Simulation summary

Calculations on VNbCs2S4 in P-6m2 with DFT-LDA (remark: without LO-TO splitting) yield a highest phonon wavenumber at q = 0 (without LO–TO splitting) of 424 cm⁻¹.
With r2SCAN+rVV10, we obtain for CTe2 in P42/mnm a m_e* of 0.61 m_e.